Relaxed structures from a DFT study of these cases:
- the Ru-O pair (Ru on Mo's site and interstitial O) in Mo (Im-3m); 108-site supercell
- Ru on Mo's site in Mo (Im-3m); 108-site supercell
- interstitial O in Mo (Im-3m); 108-site supercell

They can include metastable forms, forms that only their symmetry keeps from distorting, and reference structures, such as a clean host or a free molecule. Many lattices were held, and may come from another functional. Learned potentials proposed many of the starting structures, and made any amorphous part.

A supercell with Ru in place of Mo and interstitial O (107 Mo, 1 O and 1 Ru atoms), relaxed in r2SCAN:
109
Lattice="0 -9.4647 -9.4647 9.4647 -9.4647 0 -9.4647 -9.4647 0" pbc="T T T"
Mo 3.175 -15.77 -9.46
O -1.391 -25.179 -8.074
Mo 1.572 -23.622 -7.89
Mo -4.737 -20.489 -7.882
Mo 1.573 -20.489 -7.886
Mo 4.725 -20.522 -7.885
Mo -1.581 -20.423 -7.883
Mo 7.858 -17.658 -7.858
Mo -7.874 -17.376 -7.888
Mo 4.734 -17.358 -7.882
Mo -4.735 -17.344 -7.886
Mo -1.575 -17.333 -7.889
Mo 1.582 -17.342 -7.889
Mo -4.744 -14.202 -7.887
Mo -1.576 -14.225 -7.889
Mo 1.59 -14.204 -7.89
Mo 4.753 -14.172 -7.879
Mo -1.579 -11.143 -7.886
Mo 1.581 -11.06 -7.888
Ru -1.681 -23.262 -7.784
Mo 0.007 -25.252 -6.339
Mo 0.028 -22.039 -6.288
Mo -6.314 -18.922 -6.309
Mo -3.161 -18.904 -6.304
Mo 0.002 -18.909 -6.309
Mo 3.154 -18.926 -6.309
Mo -6.317 -15.77 -6.315
Mo -3.158 -15.77 -6.307
Mo 0.004 -15.772 -6.311
Mo 3.156 -15.771 -6.317
Mo 6.273 -15.795 -6.273
Mo -6.311 -12.618 -6.307
Mo -3.159 -12.641 -6.306
Mo 0 -12.639 -6.307
Mo 3.15 -12.616 -6.306
Mo 6.262 -12.551 -6.262
Mo -3.174 -9.518 -6.291
Mo 0.008 -9.506 -6.296
Mo 7.879 -14.172 -4.753
Mo -1.583 -20.489 -4.727
Mo 1.581 -20.494 -4.723
Mo -4.742 -17.34 -4.723
Mo -1.578 -17.344 -4.73
Mo 1.584 -17.346 -4.728
Mo 4.735 -17.341 -4.735
Mo -7.901 -14.196 -4.746
Mo -4.741 -14.198 -4.724
Mo -1.577 -14.202 -4.72
Mo 1.583 -14.195 -4.727
Mo 4.736 -14.197 -4.736
Mo -1.58 -11.057 -4.725
Mo -4.745 -11.045 -4.719
Mo 1.58 -11.039 -4.722
Mo 4.712 -11.018 -4.712
Mo -1.583 -7.893 -4.734
Mo 1.568 -7.871 -4.741
Mo -3.156 -18.922 -3.151
Mo 0.002 -18.926 -3.156
Mo -6.31 -15.769 -3.155
Mo 0.001 -15.771 -3.156
Mo 3.157 -15.77 -3.157
Mo -9.461 -12.619 -3.158
Mo -6.309 -12.615 -3.156
Mo -3.158 -12.618 -3.154
Mo 0.003 -12.615 -3.158
Mo 3.155 -12.611 -3.155
Mo 6.306 -12.616 -3.15
Mo -6.309 -9.469 -3.156
Mo -3.156 -9.461 -3.154
Mo 0.003 -9.459 -3.157
Mo 3.157 -9.463 -3.157
Mo -3.148 -6.306 -3.156
Mo -0.005 -6.306 -3.175
Mo -3.15 -15.77 -3.148
Mo -1.577 -17.376 -1.591
Mo 1.582 -17.347 -1.582
Mo -4.719 -14.196 -1.564
Mo -1.575 -14.157 -1.572
Mo 1.574 -14.188 -1.574
Mo 4.727 -14.195 -1.583
Mo 7.888 -11.06 -1.581
Mo -7.881 -11.043 -1.584
Mo -4.742 -11.03 -1.581
Mo -1.578 -11.024 -1.573
Mo 1.58 -11.031 -1.58
Mo 4.722 -11.039 -1.58
Mo -4.737 -7.881 -1.584
Mo -1.575 -7.877 -1.582
Mo 1.586 -7.88 -1.586
Mo 4.741 -7.871 -1.568
Mo -1.575 -4.739 -1.59
Mo 1.586 -4.731 -1.586
Mo 0.052 -15.788 -0.052
Mo -3.125 -15.788 -0.007
Mo 3.156 -15.771 -0.001
Mo -6.307 -12.619 -0.003
Mo -3.176 -12.574 -0.028
Mo 0.022 -12.588 -0.022
Mo 3.158 -12.615 -0.003
Mo -6.308 -9.462 -0.002
Mo 3.157 -9.459 -0.003
Mo 6.296 -9.506 -0.008
Mo -3.156 -9.445 -0.002
Mo 0.004 -9.447 -0.004
Mo -3.154 -6.308 -0.004
Mo 0.008 -6.309 -0.008
Mo -3.158 -3.175 0
Mo 0.004 -3.174 -0.004
Mo 0.01 -0.034 -0.01

A supercell with Ru in place of Mo and interstitial O (107 Mo, 1 O and 1 Ru atoms), relaxed in r2SCAN:
109
Lattice="0 -9.4647 -9.4647 9.4647 -9.4647 0 -9.4647 -9.4647 0" pbc="T T T"
Mo -6.318 -18.938 -9.46
Mo -3.157 -18.936 -9.457
Mo 9.455 -18.922 -9.453
Mo -6.316 -15.776 -9.457
Mo 0.002 -15.773 -9.458
Mo -3.153 -12.618 -9.458
Mo 0.007 -12.613 -9.458
Mo 3.162 -12.629 -9.453
Mo -3.156 -15.776 -9.439
Mo 1.562 -23.663 -7.887
Ru -1.463 -23.547 -7.887
Mo -4.723 -20.521 -7.887
Mo -1.579 -20.522 -7.887
Mo 1.569 -20.515 -7.887
Mo 4.727 -20.519 -7.887
Mo -4.736 -17.356 -7.887
Mo -1.58 -17.363 -7.887
Mo 1.565 -17.358 -7.887
Mo 4.636 -17.448 -7.887
Mo -7.902 -17.343 -7.887
Mo 7.894 -17.301 -7.887
O 6.054 -16.03 -7.887
Mo -4.743 -14.199 -7.887
Mo -1.575 -14.195 -7.887
Mo 1.593 -14.203 -7.887
Mo 4.783 -14.19 -7.887
Mo -1.584 -11.026 -7.887
Mo 1.579 -11.041 -7.887
Mo 0.013 -22.071 -6.292
Mo 3.15 -22.083 -6.31
Mo -3.157 -18.936 -6.317
Mo 0.001 -18.934 -6.31
Mo 3.14 -18.944 -6.302
Mo -6.316 -15.776 -6.317
Mo -3.156 -15.776 -6.335
Mo 0.002 -15.773 -6.316
Mo 3.135 -15.775 -6.285
Mo -3.153 -12.618 -6.316
Mo 0.007 -12.613 -6.317
Mo 3.162 -12.629 -6.321
Mo 6.304 -12.618 -6.294
Mo -3.156 -9.485 -6.285
Mo -0.009 -9.458 -6.321
Mo 3.146 -9.473 -6.315
Mo 0.001 -6.315 -6.294
Mo 6.337 -15.748 -5.992
Mo -4.736 -17.356 -4.751
Mo -1.573 -17.352 -4.751
Mo -4.732 -14.193 -4.751
Mo -1.573 -20.507 -4.735
Mo 1.58 -20.504 -4.719
Mo 1.576 -17.353 -4.729
Mo 4.723 -17.361 -4.702
Mo -7.888 -14.193 -4.735
Mo -1.57 -14.189 -4.745
Mo 1.582 -14.194 -4.735
Mo 4.73 -14.181 -4.695
Mo 7.911 -14.173 -4.707
Mo -4.734 -11.043 -4.729
Mo -1.574 -11.037 -4.735
Mo 1.576 -11.044 -4.733
Mo 4.729 -11.039 -4.734
Mo -1.561 -7.89 -4.695
Mo 1.581 -7.891 -4.734
Mo -3.154 -15.773 -3.256
Mo -3.157 -18.932 -3.174
Mo 0.003 -18.932 -3.155
Mo -6.313 -15.776 -3.174
Mo 0.006 -15.772 -3.17
Mo -6.312 -12.617 -3.155
Mo -3.152 -12.613 -3.17
Mo 0.013 -12.606 -3.166
Mo 3.153 -12.617 -3.155
Mo 0.003 -9.467 -3.155
Mo 3.148 -9.471 -3.162
Mo 3.152 -15.776 -3.136
Mo -9.452 -12.606 -3.143
Mo 6.313 -12.613 -3.14
Mo -6.316 -9.471 -3.148
Mo -3.157 -9.467 -3.136
Mo -3.154 -6.309 -3.054
Mo 0.006 -6.307 -3.14
Mo -1.561 -17.355 -1.614
Mo 1.581 -17.356 -1.576
Mo -4.735 -14.181 -1.614
Mo -1.554 -14.173 -1.603
Mo 1.577 -14.193 -1.575
Mo 4.733 -14.193 -1.558
Mo -7.889 -11.044 -1.577
Mo -4.736 -11.039 -1.576
Mo -1.573 -11.043 -1.575
Mo 1.58 -11.039 -1.591
Mo 4.731 -11.043 -1.581
Mo 7.89 -11.037 -1.575
Mo -4.736 -7.891 -1.558
Mo -1.573 -7.887 -1.558
Mo 1.576 -7.888 -1.581
Mo 4.723 -7.897 -1.607
Mo -1.57 -4.725 -1.565
Mo 1.582 -4.729 -1.575
Mo -3.128 -15.748 -0.317
Mo 0.001 -15.78 -0.016
Mo -3.161 -12.618 -0.016
Mo 0.013 -12.606 -0.017
Mo 3.15 -12.619 0
Mo 0.001 -9.469 0
Mo 3.14 -9.48 -0.008
Mo 6.309 -9.485 -0.025
Mo 3.135 -6.311 -0.025

A supercell with Ru in place of Mo and interstitial O (107 Mo, 1 O and 1 Ru atoms), relaxed in r2SCAN:
109
Lattice="0 -9.4647 -9.4647 9.4647 -9.4647 0 -9.4647 -9.4647 0" pbc="T T T"
Mo 0 -18.924 -9.463
Mo 6.311 -18.927 -9.462
Mo -3.15 -15.773 -9.458
Mo 0 -15.774 -9.455
Mo -3.154 -12.616 -9.463
Mo -0.001 -12.629 -9.464
O 0.804 -25.25 -7.887
Ru -1.659 -23.62 -7.887
Mo 1.6 -23.456 -7.887
Mo -4.723 -20.524 -7.887
Mo -1.578 -20.528 -7.887
Mo 1.576 -20.455 -7.887
Mo 4.736 -20.495 -7.887
Mo -7.822 -17.56 -7.887
Mo -4.723 -17.357 -7.887
Mo -1.575 -17.361 -7.887
Mo 7.838 -17.35 -7.887
Mo 1.577 -17.339 -7.887
Mo 4.734 -17.341 -7.887
Mo -4.736 -14.195 -7.887
Mo -1.576 -14.199 -7.887
Mo 1.585 -14.21 -7.887
Mo 4.755 -14.203 -7.887
Mo 1.58 -11.097 -7.887
Mo -1.575 -11.044 -7.887
Mo 0.009 -22.066 -6.293
Mo 3.169 -22.055 -6.302
Mo -3.153 -18.933 -6.31
Mo 0 -18.924 -6.311
Mo 3.159 -18.92 -6.31
Mo 6.311 -18.927 -6.312
Mo -6.263 -15.775 -6.28
Mo -3.15 -15.773 -6.316
Mo 0 -15.774 -6.32
Mo 3.156 -15.773 -6.31
Mo 6.299 -15.785 -6.296
Mo -3.154 -12.616 -6.312
Mo -0.001 -12.629 -6.311
Mo 3.159 -12.627 -6.308
Mo 6.297 -12.608 -6.296
Mo -0.005 -9.48 -6.299
Mo 3.174 -9.496 -6.3
Mo -0.055 -6.316 -6.121
Mo -1.579 -20.51 -4.736
Mo 1.58 -20.496 -4.729
Mo -1.583 -17.352 -4.738
Mo 4.727 -17.354 -4.725
Mo -4.734 -17.349 -4.735
Mo 1.575 -17.35 -4.739
Mo -7.885 -14.188 -4.723
Mo -4.735 -14.198 -4.735
Mo -1.583 -14.195 -4.727
Mo 1.575 -14.198 -4.738
Mo 4.734 -14.196 -4.731
Mo 7.866 -14.183 -4.737
Mo -4.725 -11.039 -4.726
Mo -1.578 -11.042 -4.73
Mo 1.578 -11.049 -4.729
Mo 4.736 -11.043 -4.722
Mo -1.595 -7.892 -4.708
Mo 1.581 -7.899 -4.718
Mo -0.001 -18.93 -3.161
Mo -3.16 -15.773 -3.163
Mo -0.002 -15.774 -3.198
Mo 3.151 -15.772 -3.165
Mo -6.311 -12.62 -3.156
Mo -3.163 -12.612 -3.161
Mo -0.002 -12.62 -3.157
Mo 3.154 -12.62 -3.154
Mo -6.309 -9.465 -3.155
Mo -3.16 -9.47 -3.151
Mo 3.155 -9.465 -3.155
Mo 6.304 -9.47 -3.158
Mo -0.002 -3.155 -3.153
Mo 6.301 -12.612 -3.149
Mo -0.001 -9.466 -3.148
Mo -3.16 -6.308 -3.147
Mo -0.002 -6.309 -3.111
Mo 3.151 -6.308 -3.144
Mo -1.595 -17.357 -1.601
Mo 1.581 -17.364 -1.592
Mo -4.731 -14.196 -1.578
Mo -1.598 -14.183 -1.573
Mo 1.579 -14.188 -1.587
Mo 4.73 -14.198 -1.575
Mo -7.887 -11.049 -1.58
Mo -4.728 -11.043 -1.588
Mo -1.579 -11.045 -1.574
Mo 1.58 -11.031 -1.58
Mo 4.739 -11.039 -1.584
Mo 7.887 -11.042 -1.58
Mo -4.734 -7.885 -1.575
Mo -1.583 -7.887 -1.571
Mo 1.575 -7.885 -1.571
Mo 4.727 -7.889 -1.585
Mo -1.583 -4.73 -1.582
Mo 1.575 -4.733 -1.571
Mo -0.055 -15.781 -0.189
Mo -3.168 -12.608 -0.014
Mo 0.009 -12.601 -0.017
Mo 3.169 -12.59 -0.007
Mo -6.29 -9.496 -0.01
Mo -3.153 -9.469 0
Mo 3.159 -9.455 0
Mo -6.263 -6.311 -0.029
Mo 3.156 -6.308 0.001
Mo 6.299 -6.32 -0.014
Mo 3.159 -3.163 -0.002
Mo -0.005 -0.015 -0.011

A supercell with Ru in place of Mo and interstitial O (107 Mo, 1 O and 1 Ru atoms), relaxed in r2SCAN:
109
Lattice="0 -9.4647 -9.4647 9.4647 -9.4647 0 -9.4647 -9.4647 0" pbc="T T T"
Mo -6.31 -18.929 -9.459
Mo 3.155 -18.929 -9.459
Mo -3.166 -15.785 -9.419
Mo 0.01 -15.785 -9.421
Mo -3.166 -12.61 -9.421
Mo 0.01 -12.61 -9.423
Ru -1.578 -23.662 -8.043
Mo 1.557 -23.662 -7.912
Mo -4.74 -20.5 -7.896
Mo -1.577 -20.528 -7.912
Mo 1.584 -20.5 -7.896
Mo 4.725 -20.499 -7.885
Mo -7.88 -17.359 -7.896
Mo -4.74 -17.36 -7.885
Mo -1.577 -17.367 -7.866
Mo 1.585 -17.36 -7.885
Mo 4.725 -17.359 -7.896
Mo 7.887 -17.332 -7.912
Mo -4.747 -14.197 -7.866
Mo 1.591 -14.197 -7.866
Mo 4.752 -14.197 -7.912
Mo -1.577 -11.028 -7.866
Mo 1.585 -11.035 -7.885
Mo -1.578 -14.198 -7.766
Mo -3.181 -22.059 -6.348
Mo 0.025 -22.059 -6.346
Mo 3.155 -22.08 -6.31
Mo -6.31 -18.929 -6.314
Mo -3.158 -18.929 -6.31
Mo 0.004 -18.93 -6.31
Mo 3.155 -18.929 -6.314
Mo 6.306 -18.929 -6.31
Mo -9.439 -15.8 -6.348
Mo -6.31 -15.778 -6.31
Mo -3.159 -15.778 -6.288
Mo 0.004 -15.778 -6.288
Mo 3.155 -15.778 -6.31
Mo 6.283 -15.801 -6.35
Mo -3.159 -12.616 -6.288
Mo 0.004 -12.616 -6.288
Mo 3.155 -12.616 -6.31
Mo 0.004 -9.464 -6.31
Mo 7.883 -14.201 -5.159
Mo -1.578 -20.5 -4.76
Mo -7.881 -14.197 -4.76
Mo 4.729 -14.197 -4.758
Mo -1.578 -7.891 -4.758
Mo 1.576 -20.508 -4.72
Mo -4.739 -17.359 -4.731
Mo -1.577 -17.356 -4.724
Mo 1.584 -17.359 -4.731
Mo 4.735 -17.349 -4.719
Mo -4.737 -14.197 -4.724
Mo -1.577 -14.197 -4.686
Mo 1.582 -14.197 -4.724
Mo -4.739 -11.035 -4.731
Mo -1.577 -11.037 -4.724
Mo 1.584 -11.035 -4.731
Mo 4.734 -11.044 -4.72
Mo 1.576 -7.885 -4.72
Mo 0.012 -22.072 -3.162
Mo -0.004 -18.934 -3.155
Mo -3.157 -15.777 -3.151
Mo 0.003 -15.777 -3.151
Mo 3.159 -15.769 -3.156
Mo 6.297 -15.787 -3.161
O 7.912 -14.172 -3.2
Mo -6.315 -12.623 -3.155
Mo -3.157 -12.617 -3.151
Mo 0.003 -12.617 -3.151
Mo 3.16 -12.624 -3.155
Mo 6.299 -12.607 -3.161
Mo -6.309 -9.464 -3.153
Mo -3.15 -9.46 -3.156
Mo -0.004 -9.459 -3.155
Mo 3.155 -9.464 -3.154
Mo 6.314 -9.469 -3.155
Mo 0.013 -6.32 -3.161
Mo 3.15 -6.305 -3.155
Mo -1.577 -17.352 -1.58
Mo 1.589 -17.363 -1.586
Mo -4.732 -14.197 -1.58
Mo -1.577 -14.197 -1.568
Mo 1.577 -14.197 -1.58
Mo 4.728 -14.197 -1.561
Mo -7.894 -11.049 -1.588
Mo -4.743 -11.031 -1.586
Mo -1.577 -11.042 -1.58
Mo 1.589 -11.031 -1.586
Mo 4.74 -11.05 -1.589
Mo 7.887 -11.037 -1.559
Mo -4.724 -7.879 -1.589
Mo -1.578 -7.891 -1.561
Mo 1.57 -7.879 -1.589
Mo 4.721 -7.898 -1.586
Mo 1.583 -4.733 -1.559
Mo -1.582 -4.737 -1.245
Mo 0.017 -15.791 -0.023
Mo -6.31 -12.616 -0.001
Mo -3.172 -12.602 -0.023
Mo 0.017 -12.602 -0.023
Mo 3.155 -12.616 -0.001
Mo -9.461 -9.465 -0.001
Mo -3.158 -9.464 -0.001
Mo 0.003 -9.465 -0.001
Mo 6.307 -9.465 -0.001
Mo -6.31 -6.313 -0.001
Mo 3.155 -6.313 -0.001
Mo 6.293 -6.327 -0.024

A supercell with Ru in place of Mo and interstitial O (107 Mo, 1 O and 1 Ru atoms), relaxed in r2SCAN:
109
Lattice="0 -9.4647 -9.4647 9.4647 -9.4647 0 -9.4647 -9.4647 0" pbc="T T T"
Mo 0.011 -22.076 -9.464
Mo -3.156 -18.916 -9.437
Mo 3.148 -12.62 -9.442
Mo -3.12 -22.135 -9.106
Mo 1.549 -23.665 -7.887
Mo -4.742 -20.499 -7.86
Mo 1.574 -20.509 -7.887
Mo 4.728 -20.503 -7.907
Mo -1.574 -17.359 -7.888
Mo 1.577 -17.351 -7.883
Mo -7.892 -17.347 -7.88
Mo -4.737 -17.349 -7.887
Mo 4.735 -17.349 -7.886
Mo 7.892 -17.323 -7.887
Mo -4.745 -14.2 -7.909
Mo -1.573 -14.201 -7.911
Mo 1.585 -14.2 -7.889
Mo -1.574 -11.03 -7.908
Mo 1.576 -11.038 -7.887
Ru -1.539 -23.699 -7.833
Mo -1.559 -20.517 -7.844
Mo 4.74 -14.219 -7.838
Mo -3.152 -12.623 -6.422
Mo 0.011 -22.079 -6.284
Mo 3.15 -22.083 -6.33
Mo -3.157 -18.925 -6.29
Mo 0.007 -18.926 -6.306
Mo 3.15 -18.924 -6.316
Mo 6.31 -18.925 -6.331
Mo -6.315 -15.781 -6.312
Mo -3.153 -15.781 -6.329
Mo 0.009 -15.785 -6.316
Mo 3.149 -15.782 -6.306
Mo 6.305 -15.787 -6.283
Mo 0.006 -12.622 -6.329
Mo 3.149 -12.618 -6.291
Mo 0.006 -9.461 -6.312
Mo 3.148 -9.458 -6.307
Mo 0.027 -6.338 -6.286
Mo 6.297 -12.608 -6.188
Mo -4.741 -14.212 -4.776
Mo -1.56 -14.216 -4.776
Mo -4.741 -11.034 -4.764
Mo -1.565 -11.035 -4.771
Mo -1.572 -20.507 -4.716
Mo 1.581 -20.503 -4.729
Mo -4.738 -17.351 -4.73
Mo -1.575 -17.354 -4.732
Mo 1.577 -17.35 -4.738
Mo 4.729 -17.354 -4.729
Mo -7.889 -14.199 -4.734
Mo 1.578 -14.199 -4.731
Mo 4.732 -14.203 -4.715
Mo 7.894 -14.203 -4.744
Mo 1.576 -11.037 -4.73
Mo 4.724 -11.034 -4.711
Mo -1.574 -7.885 -4.734
Mo 1.578 -7.887 -4.734
Mo -3.136 -12.652 -3.483
Mo 0.004 -18.924 -3.154
Mo 3.15 -18.923 -3.156
Mo -3.149 -15.775 -3.165
Mo 3.149 -15.777 -3.153
Mo -6.321 -12.62 -3.176
Mo 0.001 -12.627 -3.167
Mo 3.145 -9.455 -3.151
Mo -3.156 -9.447 -3.18
Mo -3.154 -6.312 -3.151
Mo 0.004 -3.154 -3.15
Mo -6.302 -15.763 -3.142
Mo -0.004 -15.77 -3.145
Mo 3.15 -12.618 -3.149
Mo 6.309 -12.618 -3.133
Mo -0.009 -9.47 -3.144
Mo 6.309 -9.461 -3.148
Mo 0.007 -6.316 -3.15
Mo -1.583 -17.354 -1.575
Mo 1.58 -17.353 -1.58
Mo -4.74 -14.206 -1.574
Mo 1.579 -14.191 -1.575
Mo 4.729 -14.196 -1.578
O -3.285 -12.411 -1.555
Mo -7.888 -11.04 -1.577
Mo -4.78 -10.989 -1.574
Mo -1.571 -11.033 -1.574
Mo 1.571 -11.041 -1.579
Mo 4.727 -11.036 -1.579
Mo 7.888 -11.039 -1.579
Mo -4.734 -7.883 -1.577
Mo -1.581 -7.889 -1.577
Mo 1.576 -7.886 -1.577
Mo 4.734 -7.882 -1.579
Mo -1.574 -4.734 -1.589
Mo 1.58 -4.727 -1.577
Mo -1.532 -14.242 -1.544
Mo 0.004 -18.92 -0.002
Mo -0.002 -15.772 -0.016
Mo 3.145 -15.776 -0.002
Mo 3.148 -12.616 -0.008
Mo 6.31 -12.618 -0.029
Mo -6.314 -9.459 -0.001
Mo -0.007 -9.47 -0.007
Mo 3.146 -9.456 -0.001
Mo 6.308 -9.458 -0.008
Mo -3.154 -6.313 -0.006
Mo 0.006 -6.315 -0.003
Mo 3.162 -6.301 -0.01
Mo 6.301 -6.321 -0.001
Mo 0.005 -3.154 -0.006
